Calculated properties

Formula & Space group & Functional & Result \\
\hline
AgBiCu2F8 & I422 & r2SCAN+U & average volume of silver atoms by Bader partitioning 18.0 Å^3; average volume of bismuth atoms by Bader partitioning 15.8 Å^3; average volume of copper atoms by Bader partitioning 10.5 Å^3; average volume of fluorine atoms by Bader partitioning 13.3 Å^3 \\
Ce$_6$PSe$_3$S$_2$ & C2/m & r2SCAN meta-GGA & average volume of cerium atoms by Bader partitioning 22.2 Å^3; average volume of phosphorus atoms by Bader partitioning 30.5 Å^3; average volume of selenium atoms by Bader partitioning 32.3 Å^3; average volume of sulfur atoms by Bader partitioning 27.8 Å^3 \\
Y$_3$Ir$_2$PdIn$_3$ & P$\bar{6}$2m & r2SCAN meta-GGA & average volume of yttrium atoms by Bader partitioning 15.3 Å^3; average volume of iridium atoms by Bader partitioning 29.1 Å^3; average volume of palladium atoms by Bader partitioning 22.6 Å^3; average volume of indium atoms by Bader partitioning 21.7 Å^3 \\
CuZr6N4 & Cmcm & r2SCAN meta-GGA & average volume of copper atoms by Bader partitioning 22.4 Å^3; average volume of zirconium atoms by Bader partitioning 13.6 Å^3; average volume of nitrogen atoms by Bader partitioning 12.8 Å^3 \\